DFT results

With HSE06, we obtain for Mg2Be2ZnTe5 [R3m, rhombohedral] (at 2 GPa) a density of states within about 0.2 eV of the Fermi energy of 0.142 states/eV per atom.